At the HSE level, oxygen interstitial near the heterointerface of an amorphous HfO2 film on amorphous Al2O3 (4.4 Å into the amorphous HfO2 from interface 2, bonded to 1 Hf + 2 O at charge +2, bonded to 3 Hf at charge -2) (remark: one site in one model) shows a total spin magnetisation in charge state -2 of 0.00 Bohr magnetons, an O–Hf bond length, the shortest bond of the O atom, in charge state -2 of 2.100 angstrom and an IAO charge of the O atom, charge state -2 of -0.81 e. At the PBE0-D3(BJ)//ωB97X-D3(BJ) level, the gas-phase ligand-exchange reaction ZnCl2 + SiH(CH3)3 → ZnHCl + SiCl(CH3)3 (remark: not checked against measurements) shows a 298 K reaction enthalpy of -4.2 kJ/mol. At the ωB97M-V/SMD//B3LYP-D4 level, the first intermediate on the reaction path for Si–O cleavage by HF2⁻(aq) in SiO2 modeled as the Si(OSiH3)(OH)2-OSiH3 cluster (4 further explicit waters, etchant at 1 mol/L, associative path; at this point: adduct) shows a Si–O(leaving group) Wiberg bond index of 0.56, an IAO partial charge of the central Si of 1.89 e, an intrinsic atomic orbital (IAO) charge of the departing oxygen of -1.01 e and a Wiberg bond index of the newly formed Si–F bond of 0.43. According to r²SCAN, O-deficient site (V_O) with added S close to the a-Al2O3/a-In3GaZn2O8 interface (0.4 Å into the amorphous Al2O3 from interface 1) (remark: one site in one model; the glass itself may hold the carrier; the passivant doesn't stay bonded at the defect; its depth differs with its charge; the same calculation in HSE06 missed its lab check) has a (+6/+4) charge transition level above the a-In3GaZn2O8 VBM of 0.19 eV, a (+4/+2) charge transition level above the a-In3GaZn2O8 VBM of 0.73 eV and a (+4/0) charge transition level above the a-In3GaZn2O8 VBM of 0.80 eV. At the r²SCAN level, Fe on Ti's site in TiSi2 (space group Cmcm) (remark: not checked against measurements) shows a defect formation energy of dissolved Fe, chemical potentials fixed by bulk Fe and bulk Ti of 2.79 eV. According to G0W0@ωB97X-D3(BJ)//ωB97X-D3(BJ), gaseous Hf(OtBu)2 (name: bis(tert-butoxo)hafnium) (remark: not checked against measurements) has a binding energy of occupied level 13, counted from the highest, with levels of like energy grouped of 18.7 eV, a binding energy of occupied level 14, counted from the highest, with levels of like energy grouped of 22.5 eV, a binding energy of occupied level 15, counted from the highest, with levels of like energy grouped of 24.8 eV and a binding energy of occupied level 16, counted from the highest, with levels of like energy grouped of 30.0 eV. At the ωB97X-D3(BJ) level, the reactant complex of the gas-phase ligand exchange SiH(N(CH3)2)3 + Zn(C2H5)2 → Si(CH2CH3)(N(CH3)2)3 + ZnH(C2H5) (singlet) shows an interatomic distance R(Si-H) for the bond cleaved during the reaction of 1.49 angstrom, a MBO(Si–H) for the bond broken during the reaction of 0.99, an interatomic distance R(Zn-C) for the bond cleaved during the reaction of 1.99 angstrom, a MBO(Zn–C) for the bond broken during the reaction of 0.99, a Si–C separation for the bond created by the reaction of 3.96 angstrom and a Mayer bond order of the Si–C bond formed in the reaction of 0.00. At the LC-ωPBE-D3(BJ)/SMD//B3LYP-D4 level, the aqueous cleavage of the Si-O bond of Si(CH3)F2-OSiH3 (a cluster model of a low-k organosilicate) by H3PO4 (3 further explicit waters, etchant at 1 mol/L, associative path) (remark: this method missed its lab check; in ωB97M-V/SMD it lies below a neighboring minimum, so is no barrier from that side) shows a free energy at 25 °C of the third activated complex (cleavage of the Si-O bond) with the separated reactants taken as zero of 62.3 kJ/mol. At the ωB97M-V/SMD//B3LYP-D4 level, the first intermediate in the aqueous cleavage of the Si-C bond of SiF3-CH2Cl (a cluster model of a low-k film, as made or after a plasma) by HF2⁻ (3 further explicit waters, etchant at 1 mol/L, associative path; at this point: adduct) shows a Si–C(leaving group) Wiberg bond index of 0.72, an IAO partial charge of the central Si of 1.97 e and an intrinsic atomic orbital (IAO) charge of the departing carbon of -0.71 e. At the r2SCAN+rVV10 level, a C atom (bonded to H and 2 C; one of 4 alike) of intact adsorbed benzotriazole on bare anatase TiO2(101) (coverage 0.86 per nm²) shows a C-H bond distance of 1.08 angstrom, a smallest bonded C–C distance of 1.38 angstrom, a length of the longest carbon–carbon bond of 1.40 angstrom and a z coordinate relative to the highest non-hydrogen atom of the slab without adsorbate of 4.4 angstrom. At the PBEsol ΔSCF on r2SCAN+rVV10 geometries level, a surface W atom (bonded to 10 W, and to N of the adsorbate; 0.1 Å above the adsorbate-free surface's top heavy atom) beside intact adsorbed HNMe2 on bare (110)-oriented tungsten surface (coverage 0.88 per nm²) (remark: its lab check passed, but had no case like this) shows a W 4f7/2 binding energy (referenced to the Fermi level, calibrated to one measured line) of 31.33 eV and a tungsten 4f7/2 core-electron binding energy shift (ΔCEBE) from the same level in the substrate of -0.06 eV. At the r2SCAN on r2SCAN+rVV10 geometries level, an N atom (in a molecule with no bond to the surface; bonded to H, C and N; donating an H bond to O) of intact adsorbed 1,2,4-triazole on hydroxylated alpha-phase Al2O3 (0001) with 15.3 × 10¹⁴ bridging OH groups per cm² (coverage 0.73 per nm²) shows a ground-state QTAIM charge of N of -0.93 e, a Bader charge of N with the core hole (hole charge included) of -0.96 e and an extra electrons in the adsorbate's Bader volumes with the core hole relative to the ground state (overestimate of charge transfer) of 0.10. According to r2SCAN on HSE06 geometries, a zirconium-for-lanthanum substitution neighboring a vacant oxygen site in A-lanthanum sesquioxide (charge 0, spin 1/2, on the O site with 4 La at a mean 2.39 Å, about Cs symmetry, nucleus: La with 6 O at 2.34 to 2.78 Å, 3.76 Å from the atom with the most spin) (remark: this charge is never the stable one) has a local spin population from Voronoi analysis of 0.114 electrons. According to RPBE//rev-vdW-DF2, RhF6 on H/Rh(111) at an H precoverage of 9.9 atoms/nm² (1.01 nm² cell) (remark: the same calculation in rev-vdW-DF2 missed its lab check on clean surfaces) has a ΔE_ads (negative for stable adsorption) of -2.81 eV and an adsorption energy difference from the bare surface (positive if weaker) of 0.25 eV. At the GGA-PBEsol level, adsorbed atomic Si on the (111) surface of Cu (copper) (space group Fm-3m, no. 225) (unreconstructed, with the B step (close-packed, with a triangular microfacet), on the vicinal (332) surface with terraces 11.7 Å wide, one Si per 7.6 Å of step, with Si in the terrace's middle, in an hcp hollow, bonded to 3 Cu of the terrace) (remark: converged only to about 0.04 eV) shows a work function change relative to the clean surface of 0.02 eV. At the LAK on r2SCAN geometries level, an O atom (bonded to 1 In and 2 Zn; 3.25 Å from the defect) at an O vacancy holding one H (charge +1; as H on metal; the missing O was bonded to 1 In and 2 Zn; nearest metals Zn at 1.7 Å, Zn at 1.7 Å, Zn at 2.8 Å, In at 3.0 Å and In at 3.3 Å) in amorphous In-Ga-Zn-O (In:Ga:Zn = 1:1:4) (remark: such values missed their lab check; a learned potential made the glass; includes a lasting rearrangement of the glass) shows a ¹⁷O quadrupole coupling constant (C_Q) of 4.39 MHz. At the GGA-PBEsol level, the band of the rock of NH2 bonded to Hf (2 modes per cell) at the reacting site after the step N-H* + N-Hf(NH2)3* → (N)2Hf(NH2)2* + NH3 (earlier: HfCl4 binds at N-H and loses Cl as HCl, then NH3 replaces the grafted group's Cl with NH2, releasing HCl (three times)) on (10-10) face of AlN whose topmost Al atoms each carry one NH2 and whose topmost N atoms each carry one H (0.9 nm² cell) (remark: not checked against measurements; the product may have lower forms; less sure, as it couples to atoms that were held) shows a per-cell infrared absorption intensity for light polarized normal to the surface of 0.7 km/mol. According to r2SCAN with half a core hole, an O atom (neighbours Zn at 2.00 Å (which has 4 O), In at 2.04 Å (4 O), In at 2.08 Å (5 O)) in InGaZnO4 (amorphous, low density, 5.24 g/cm³) (defect-free, quenched sample 8, 1 eV broadening, energy scale calibrated to ZnO's measured peak) (remark: such values missed their lab check; a learned potential made the glass) has an O K-edge onset energy (σ = 0.25 Mb) of 530.90 eV, a centroid energy of the O K-edge absorption spectrum between 528 and 548 eV of 538.45 eV, an O K-edge XANES peak energy (peak 1 of 4) of 532.6 eV, a hν at the 2nd of 4 O K-edge absorption maxima of 534.6 eV, an O K-edge absorption peak energy (3rd of 4 peaks) of 539.7 eV and an O K-edge NEXAFS peak position (4th of 4) of 541.9 eV. At the HSE06 on r2SCAN geometries level, an O atom (bonded to 1 In and 3 Zn at 1.97 to 2.13 Å) in amorphous In-Zn oxide (In:Zn = 1:3) (defect-free, quenched sample 6) (remark: such values missed their lab check; a learned potential made the glass) shows a ¹⁷O quadrupole coupling constant (C_Q) of 2.22 MHz. At the ωB97M-V/SMD//B3LYP-D4 level, the second transition state in the aqueous cleavage of the Hf-N bond of HfF3-NH2 (a cluster model of the oxidised surface of a nitride of Hf) by HF2⁻ (3 further explicit waters, etchant at 1 mol/L, a path on which the metal first binds the new group; at this point: Hf-F forms) shows a Hf–N(leaving group) Wiberg bond index of 0.36, an IAO partial charge of the central Hf of 1.88 e, an intrinsic atomic orbital (IAO) charge of the departing nitrogen of -0.80 e and a bond order (Wiberg) of the nascent Hf–F bond of 0.11. At the r²SCAN level, Cu at the [1-10] Σ11 (113) symmetric tilt grain boundary in bcc Mo (one solute atom per 0.99 nm²) (remark: only its sign was checked against measurements) shows a solute-induced change in the work of separation per solute atom in the Rice-Wang model, lowest-energy site on either fracture surface (negative = embrittling) of -0.42 eV and a change in work of separation per unit area (solute at its most stable site on either fracture surface) of -0.07 J/m2. At the harmonic transition-state theory on r2SCAN+rVV10//rev-vdW-DF2 level, the reaction Co(CO)2* → Co(CO)* + CO* on the Al/Co termination of CoAl(110) precovered by CO at 6.6 per nm² (0.91 nm² cell) (remark: the same calculation in rev-vdW-DF2 missed its lab check on clean surfaces' barriers; the energy of spin polarization is rev-vdW-DF2's; the slab's lower magnetic state isn't used) shows a log10 of the reverse rate constant in s⁻¹ at 300 °C, per site at unit coverages of 5.0. According to optB86b-vdW on r2SCAN geometries, tungsten diffusion by exchange with a vacancy in AuAl2 (gold dialuminide) (space group Fm-3m, no. 225) (on Al's site, paired with a vacancy of Al) (remark: the same calculation in r2SCAN missed its lab check) has an extrinsic diffusion activation energy (fixed vacancy concentration) of 1.24 eV. At the rev-vdW-DF2 level, the band of the skeletal bend at C bonded to two C and O (mixed with the rock of CH3 bonded to C; the 3rd highest in wavenumber of 4 such; 2 modes per cell) at the reacting site after the step Si-H* + Ir(acac)3 → Si-Ir(acac)2* + Hacac on (2×1)-reconstructed Si(100) surface with each dimer atom capped by a single H (1.2 nm² cell) (remark: the product may have lower forms) shows an intensity-weighted mean harmonic frequency of 529 cm-1. According to GGA-PBEsol, interstitial cobalt in ferroelectric orthorhombic hafnium(IV) oxide (in the lowest form on its migration path) (remark: not checked against measurements) has a relaxation volume in charge state 0 of 8.2 Å^3. According to HSE06 ΔSCF on r2SCAN+rVV10 geometries, a C atom (in C5H5F3O2; bonded to 2 C and O) of reacted trifluoroacetylacetone (enol) (turned into C6H8F3O2 (with CH3 from the slab, on Si)) on α-cristobalite SiO2(101) with 2.4 OSiMe3 and 2.4 OH per nm² (coverage 0.61 per nm²) (remark: its lab check passed, but had no case like this; one of several forms of this termination; other products may be lower) has an E_B(C 1s) (adsorbate-free surface E_vac = 0, calibrated to one experimental line) of 291.45 eV. According to HSE, a lanthanum-for-hafnium substitution in HfSiO4 (hafnium(IV) silicate) (space group I4_1/amd, no. 141) (charge 0, spin 1/2, about C1 symmetry, nucleus: La with 8 O at 2.30 to 2.48 Å, part of the defect, 4.85 Å from the atom with the most spin) (remark: the defect's images may have set the spin's place) has a local spin population from Voronoi analysis of 0.004 electrons and a N_p↑ − N_p↓ in the atom's PAW sphere of 0.003 electrons. At the r²SCAN level, Si on In's site next to a vacancy of Ga in CuAu-I ordered InGaAs2 (space group P-4m2) (In and Ga in alternate (001) planes (the real alloy is mostly random), charge -2, C1 symmetry, atom: the defect's Si, with 4 As as neighbours) shows a single-atom spring constant k_max along the stiffest direction with all other atoms clamped of 12.3 eV/Å², an on-site force constant along the intermediate principal axis (all other atoms fixed) of 10.0 eV/Å² and a lowest eigenvalue of the single-atom Hessian (all other atoms frozen) of 9.72 eV/Å². According to harmonic transition-state theory on RPBE//rev-vdW-DF2, the reaction AlCl* → Al* + Cl* on Al/Rh-terminated RhAl(110) precovered with 5.9 Cl per nm² (1.01 nm² cell) (remark: any barrier to entering the layer is left out; only an estimate, as no saddle converged) has a log10 γ (reaction probability per gas-phase collision with the surface, no blocking by the layer, 300 °C) of -3.1. At the r2SCAN+rVV10 level, the reaction Ge-Se + NH3 → Ge-NH2 + H-Se of one molecule with one Ge-Se bond in amorphous phase of GeSe (at one 2.4 Å bond picked as typical, with the attacked Ge bonded to 2 Se and 2 Ge, and the leaving Se to 2 Ge at an angle of 94° to the bond) (remark: a learned potential made the glass; other bonds change too; a higher saddle may lie on the way) shows a ZPE correction to the barrier measured from the separated reactants (free gas and empty glass) of -0.06 eV. According to PBEsol on rescaled r2SCAN geometries, a free-standing 1.05 nm thick (11-20) film of Pd2Al3 (space group P-3m1, no. 164) (5 atomic layers, 300 K, current along [1-100]) (remark: not checked against measurements) has a G_ball/W (ΔE_F = -0.2 eV) of 8.31 G₀/nm, a G_ball/W (ΔE_F = -0.1 eV) of 7.65 G₀/nm, a G_ball/W (ΔE_F = +0.1 eV) of 6.44 G₀/nm and a G_ball/W (ΔE_F = +0.2 eV) of 6.23 G₀/nm. According to PBEsol on HSE06 geometries, Ca on Ga's site next to S on N's site in wurtzite GaN (space group P63mc) (charge +1, spin 1/2, about Cs symmetry, nucleus: Ca with 4 N at 2.18 to 2.53 Å and 1 S at 2.53 Å, part of the defect, 2.22 Å from the atom with the most spin) has a calcium-43 NQCC of 2.97 MHz and a local spin population from Voronoi analysis of 0.033 electrons.